First-principles data

## BaGaSnH [P3m1], (10-11) surface
r2SCAN+rVV10 results
remark: may be polar
surface formation energy: 0.9 J/m^2

## Th2BiN2(001) [I4/mmm]
r2SCAN+rVV10 results
surface formation energy: 1.1 J/m^2

## Hf3Te2(001) [I4/mmm]
r2SCAN meta-GGA results
surface formation energy: 0.1 J/m^2

## Pd5Sr(10-11) [P6/mmm]
r2SCAN meta-GGA results
surface formation energy: 1.4 J/m^2

## antiperovskite InLu3N(110)
r2SCAN+rVV10 results
surface formation energy: 1.8 J/m^2

## Be4BaSi3(101) [P4/mmm]
r2SCAN meta-GGA results
surface formation energy: 0.6 J/m^2

## CaDySi [Pnma], (201) surface
r2SCAN meta-GGA results
surface formation energy: 0.8 J/m^2

## PaSi(111) [Cmcm]
r2SCAN meta-GGA results
surface formation energy: 1.4 J/m^2

## In3CsBr4(111) [Pmmn]
r2SCAN+rVV10 results
surface formation energy: 0.2 J/m^2

## Pd2SrAs2(001) [P4/mmm], another termination
r2SCAN meta-GGA results
surface formation energy: 0.8 J/m^2

## ZnPtBa(101) [Pnma]
r2SCAN+rVV10 results
surface formation energy: 0.6 J/m^2

## Th2Os [P6/mmm], (10-10) surface
r2SCAN+rVV10 results
remark: perhaps lowered by a distortion
surface formation energy: 1.0 J/m^2

## YTeBr(001) [Pmmn]
r2SCAN+D4 results
surface formation energy: 0.1 J/m^2

## TaSnS2(0001) [P6_3/mmc]
r2SCAN meta-GGA results
surface formation energy: 0.4 J/m^2

## InAuSr(210) [Pnma]
r2SCAN+rVV10 results
surface formation energy: 0.8 J/m^2

## NbSnS2(0001) [P-6m2]
r2SCAN meta-GGA results
surface formation energy: 0.0 J/m^2

## TiPrGe(001) [P4/nmm]
r2SCAN meta-GGA results
surface formation energy: 0.5 J/m^2

## Cs7Li2Si2O8 [P-1], (1-10) surface
DFT (PBE) results
surface formation energy: 0.1 J/m^2

## MgBa3S3Cl2(10-11) [P6_3/mcm]
r2SCAN+rVV10 results
surface formation energy: 0.6 J/m^2

## GaIrBa2(11-20) [P-3m1]
r2SCAN meta-GGA results
surface formation energy: 0.5 J/m^2

## chalcopyrite copper aluminium disulphide(110)
r2SCAN meta-GGA results
surface formation energy: 0.6 J/m^2

## Ir3YB2(10-11) [P6/mmm]
r2SCAN+rVV10 results
surface formation energy: 2.3 J/m^2

## CsAu2Sn2 [C2/m], (100) surface
r2SCAN meta-GGA results
surface formation energy: 0.2 J/m^2

## Pt6P(001) [P4/mmm], another termination
r2SCAN meta-GGA results
surface formation energy: 1.5 J/m^2

## Mg2Au [Pnma], (010) surface
r2SCAN meta-GGA results
surface formation energy: 1.0 J/m^2

## LaHSe [P63/mmc], (10-13) surface
r2SCAN+rVV10 results
surface formation energy: 1.1 J/m^2

## Heusler SnNi2Lu(110) [Fm-3m], NM calculation
r2SCAN meta-GGA results
surface formation energy: 1.3 J/m^2

## Li2PtO3 (lithium platinate) [C2/m], (11-2) surface
r2SCAN meta-GGA results
remark: may be polar
surface formation energy: 1.6 J/m^2

## C15 Pt2Na(111) [Fd-3m]
r2SCAN meta-GGA results
surface formation energy: 1.3 J/m^2

## Ni4MgCe(311) [F-43m], NM calculation
r2SCAN+rVV10 results
surface formation energy: 2.0 J/m^2

## RuBaSi(001) [P4/nmm]
DFT (PBE) results
surface formation energy: 0.1 J/m^2

## Hf2LiNaGe2(001) [P-4m2], another termination
DFT (PBE) results
surface formation energy: 0.6 J/m^2